First-principles data

In₂CS [P4̄m2] was studied in PET-OMat-S (machine-learned potential), where its elastic constant C44 equals 44.32 GPa, its Poisson's ratio (Hill average) equals 0.273, its longitudinal speed of sound in a polycrystal equals 4.860 km/s, its transverse speed of sound in a polycrystal equals 2.718 km/s and its elastic Debye temperature equals 324.8 K.

ordered SnMgSe₀.₅Te₁.₅ [R3̄m] was studied in PET-OMAD-S (machine-learned potential), where its elastic constant C44 equals 38.07 GPa, its Poisson's ratio (Hill average) equals 0.267, its longitudinal speed of sound in a polycrystal equals 3.773 km/s, its transverse speed of sound in a polycrystal equals 2.128 km/s and its elastic Debye temperature equals 235.0 K.

Au₂Se [Pn3̄m] was studied in HSE06, where its elastic constant C44 equals 5.97 GPa, its Poisson's ratio (Hill average) equals 0.461, its longitudinal speed of sound in a polycrystal equals 2.681 km/s, its transverse speed of sound in a polycrystal equals 0.725 km/s and its elastic Debye temperature equals 80.40 K.

Sc₂SiS [R3̄m] was studied in SevenNet-l3i5 (machine-learned potential), where its elastic constant C44 equals 60.59 GPa, its Poisson's ratio (Hill average) equals 0.314, its longitudinal speed of sound in a polycrystal equals 6.624 km/s, its transverse speed of sound in a polycrystal equals 3.450 km/s and its elastic Debye temperature equals 431.6 K.